r2SCAN with HSE06 band edges run on ordered Hf₀.₅Zr₀.₅O₂ [#4], interstitial potassium atom (Kᵢ), ordered phase of the alloy (remark: a lower state may be missing; the carriers may be the host's own; a further charge may be stable) finished: maximum stable charge state, q_max = 1 e, minimum stable charge state = 0.00 e